compound & space group & case & theory & density ρ [g/cc] & E$_{coh}$ per atom [eV/atom] & D(E$_F$) [per eV per atom] \\
\hline
hexagonal Ti$_2$MoIr$_3$Ga$_3$ & P6$_3$/mmc & spin polarisation off & DFT-PBE & 12.09 & 5.74 & 0.67 \\